DFT results

r²SCAN+rVV10 with HSE06 band edges gives the 2D heterostructure tin disulfide/CdPSe3 an electron barrier from the lower sheet into the upper of -1.052 eV. r²SCAN+rVV10 with HSE06 band edges predicts that P42/mnm MgF2(100) on P-1 Mg2V2O7(001) has a valence offset (film less substrate) of -2.74 eV and a conduction offset (film less substrate) of 2.67 eV. r2SCAN meta-GGA predicts that crystalline Ru3Ir on amorphous Al2O3 with 4.5 O/nm² between them (remark: a learned potential made the glass) has a work function of the parted electrode of 5.782 eV and a unrelaxed work of separation of 1.524 J/m². r²SCAN+rVV10 with HSE06 band edges predicts that a film of hexagonal AuSn(10-10) on monoclinic magnesium molybdate (110) (remark: this method failed a lab check: a barrier's change between two metals on one substrate) has an electron barrier of 0.94 eV and a hole barrier of 4.17 eV. r²SCAN+rVV10 predicts that a tetragonal InGaSb2(100) [zincblende (110)]/spinel magnesium scandium sulfide (110) junction has a work of separation of 0.67 J/m², a shortest distance across of 2.32 Å and an interface dipole of 0.73 eV. r²SCAN with HSE06 band edges predicts that silicon(110) contacted by ZrNi (remark: this method failed its lab check) has an electron barrier of 0.34 eV and a hole barrier of 0.78 eV. r²SCAN+rVV10 gives a silica(001) [P41212]/body-centered cubic molybdenum(100) junction (remark: this method missed its lab check) a static permittivity of the film's bulk crystal along the normal of 3.85 and an electronic permittivity of the film's bulk crystal along the normal of 2.24. r²SCAN+rVV10 predicts that a rhombohedral bismuth(0001)/cubic lead selenide (111) junction has a shortest distance across of 3.52 Å and an interface dipole of -0.03 eV.